DFT results

When AlLu3O6 in R-3, rhombohedral is calculated with a fit to the RPA's screening (on r2SCAN's bands), the inverse range of the dielectric screening is 1.46 Å⁻¹.

When AlCd2AgO4 in I-42m, tetragonal is calculated with a fit to the RPA's screening (on r2SCAN's bands), the inverse range of the dielectric screening is 1.35 Å⁻¹.

When Ag2BeSnS4 in I-4 is calculated with a fit to the RPA's screening (on r2SCAN's bands), the inverse range of the dielectric screening is 1.27 Å⁻¹.

When In2Sc4O9 in P-3c1, trigonal is calculated with a fit to the RPA's screening (on r2SCAN's bands), the inverse range of the dielectric screening is 1.43 Å⁻¹.

When Sn2MgO5 in Cmcm, orthorhombic is calculated with a fit to the RPA's screening (on r2SCAN's bands), the inverse range of the dielectric screening is 1.36 Å⁻¹.

We ran a fit to the RPA's screening (on r2SCAN's bands) on BaAg2SnS4 in I222 and found that its inverse range of the dielectric screening is 1.26 Å⁻¹.

When GaLa3O6 in Cmc2_1, orthorhombic is calculated with a fit to the RPA's screening (on r2SCAN's bands), the inverse range of the dielectric screening is 1.39 Å⁻¹.

We ran a fit to the RPA's screening (on r2SCAN's bands) on BaNb2O6 in Pmma and found that its inverse range of the dielectric screening is 1.35 Å⁻¹.